DFT results

We ran DFT-PBEsol on Pb₂CdSnTe₄ [R3m] and found that its ρ_calc is 7.712 g/cm³, its average nearest-neighbor distance is 3.121 angstrom, its unit-cell parameter a is 4.463 angstrom, its cell parameter along the c axis is 43.30 angstrom and its average nearest-neighbor distance at the 6-coordinate Te site is 3.147 angstrom.
When TaIr₄Al₅ [P4/mmm] is calculated with DFT-r2SCAN, the ρ_calc is 12.84 g/cm³, the average nearest-neighbor distance is 2.609 angstrom, the unit-cell parameter a is 2.960 angstrom, the cell parameter along the c axis is 16.01 angstrom and the average nearest-neighbor distance at the 12-coordinate Ta site is 2.885 angstrom.
We ran r2SCAN+D3(BJ) on Zr₂SnPtTe₈ [P3m1] and found that its ρ_calc is 7.048 g/cm³, its average nearest-neighbor distance is 2.860 angstrom, its unit-cell parameter a is 4.038 angstrom, its cell parameter along the c axis is 25.30 angstrom and its average nearest-neighbor distance at the 3-coordinate Te site is 2.862 angstrom.
We ran DFT-r2SCAN on manganous oxide [P6₃mc] (remark: not the ground state) and found that its ρ_calc is 4.345 g/cm³, its average nearest-neighbor distance is 2.062 angstrom, its unit-cell parameter a is 3.396 angstrom, its cell parameter along the c axis is 10.86 angstrom and its average nearest-neighbor distance at the 4-coordinate Mn site is 2.065 angstrom. As measured, MnO (cubic, Fm-3m) has a density of 5.37 g/cm³ (298 K).